Simulation summary

When MnAl in #123 is calculated with PET-OMat-S (machine-learned potential), the cell volume per atom is 13.3 Å^3/atom.
We ran PET-OMAD-S (machine-learned potential) on LiAlSe2 in I-42d (-2.4% uniaxial strain along [100]) and found that its E(ε) − E(0) is 1.340 meV atom⁻¹ and its uniaxial normal stress (compression negative) is -0.755 GPa.
We ran WC on D0a TaNi3 (+2% [100] uniaxial strain) and found that its density of states N(E) averaged over approximately E_F ± 0.2 eV is 0.622 states/eV per atom.
We ran AM05 on ordered Ge0.6Si0.4 in #74 and found that its cell volume per atom is 22.0 Å^3/atom.
We ran DFT-LDA on CdHgSTe in #156 and found that its elastic tensor component C44 is 11.60 GPa, its VRH Poisson's ratio is 0.373, its polycrystalline P-wave velocity is 3.243 km/s, its polycrystalline shear wave velocity is 1.457 km/s and its Debye temperature from elastic constants is 159.2 K.
We ran DFT (PBEsol) on V5Ta in #189 and found that its cell volume per atom is 14.2 Å^3/atom.
When LuScRh2Te2 in #115 is calculated with r2SCAN meta-GGA, the density is 8.811 g/cc, the avg. NN distance r_NN is 2.743 Å, the a-axis lattice constant is 4.494 Å, the lattice constant c is 6.354 Å and the ⟨d⟩ from the Lu site to its 4 NNs is 2.780 Å.
We ran HSE06 hybrid DFT on MgCoIrSn in #216 and found that its density of states N(E) averaged over approximately E_F ± 0.2 eV is 0.331 states/eV per atom, its DOS spin polarization near E_F is -2.54 % and its largest local magnetic moment (spin contribution) is 1.749 μB.